With r²SCAN, we obtain for Ti4GaSiC2 (No. 187) a ⟨q_Bader⟩(Ti) of 1.53 e, a ⟨q_Bader⟩(Ga) of -0.96 e, a ⟨q_Bader⟩(Si) of -1.07 e and a ⟨q_Bader⟩(C) of -2.03 e.

With r²SCAN, we obtain for Zn5Ga3 (No. 65) a ⟨q_Bader⟩(Zn) of 0.05 e and a ⟨q_Bader⟩(Ga) of -0.09 e.

With r²SCAN, we obtain for LiPrO2 (No. 14) a ⟨q_Bader⟩(Li) of 0.88 e, a ⟨q_Bader⟩(Pr) of 2.13 e and a ⟨q_Bader⟩(O) of -1.50 e.

Calculations on La3CoGa10 (No. 47) with r²SCAN yield a ⟨q_Bader⟩(La) of 1.43 e, a ⟨q_Bader⟩(Co) of -0.53 e and a ⟨q_Bader⟩(Ga) of -0.38 e.

With r²SCAN+rVV10, we obtain for Fr3RhO3 (No. 11) a ⟨q_Bader⟩(Fr) of 0.82 e, a ⟨q_Bader⟩(Rh) of 0.86 e and a ⟨q_Bader⟩(O) of -1.11 e.

Calculations on CsCaBiO3 (No. 11) with r²SCAN+rVV10 yield a ⟨q_Bader⟩(Cs) of 0.80 e, a ⟨q_Bader⟩(Ca) of 1.57 e, a ⟨q_Bader⟩(Bi) of 1.68 e and a ⟨q_Bader⟩(O) of -1.35 e.

With r²SCAN+U+rVV10, we obtain for FeBr3 (No. 148) a ⟨q_Bader⟩(Fe) of 1.47 e and a ⟨q_Bader⟩(Br) of -0.49 e.

Calculations on Rh2CrAl (No. 225) with r²SCAN yield a ⟨q_Bader⟩(Rh) of -1.43 e, a ⟨q_Bader⟩(Cr) of 0.96 e and a ⟨q_Bader⟩(Al) of 1.91 e.

With r²SCAN, we obtain for Zr3AuN (No. 63) a ⟨q_Bader⟩(Zr) of 1.41 e, a ⟨q_Bader⟩(Au) of -2.23 e and a ⟨q_Bader⟩(N) of -2.00 e.

Calculations on ZnNb6S8 (No. 147) with r²SCAN yield a ⟨q_Bader⟩(Zn) of 0.35 e, a ⟨q_Bader⟩(Nb) of 1.40 e and a ⟨q_Bader⟩(S) of -1.09 e.

Calculations on Ag2InPaI8 (No. 2) with r²SCAN+rVV10 yield a ⟨q_Bader⟩(Ag) of 0.35 e, a ⟨q_Bader⟩(In) of 0.69 e, a ⟨q_Bader⟩(Pa) of 2.11 e and a ⟨q_Bader⟩(I) of -0.44 e.

With r²SCAN, we obtain for Sc5CoCu2 (No. 55) a ⟨q_Bader⟩(Sc) of 1.32 e, a ⟨q_Bader⟩(Co) of -2.62 e and a ⟨q_Bader⟩(Cu) of -1.98 e.

With r²SCAN, we obtain for Hf2TiZn3 (No. 123) a ⟨q_Bader⟩(Hf) of 1.06 e, a ⟨q_Bader⟩(Ti) of 1.08 e and a ⟨q_Bader⟩(Zn) of -1.06 e.

With r²SCAN, we obtain for LaY2Sn7 (Cmmm) a ⟨q_Bader⟩(La) of 1.23 e, a ⟨q_Bader⟩(Y) of 1.55 e and a ⟨q_Bader⟩(Sn) of -0.62 e.

With r²SCAN+rVV10, we obtain for K5HCl4 (No. 166) a ⟨q_Bader⟩(K) of 0.84 e, a ⟨q_Bader⟩(H) of -0.79 e and a ⟨q_Bader⟩(Cl) of -0.85 e.

Calculations on K3Li2Ba3Al4O2(BO3)6F (No. 190) with r²SCAN yield a ⟨q_Bader⟩(F) of -0.89 e.